Calculated properties

We ran PBEsol on a (110)-cut slab of TiTaWAl (approximately 12 Å thick, with Cu on the outermost Al sites) and found that its calculated VBM–CBM gap is 0.0 eV.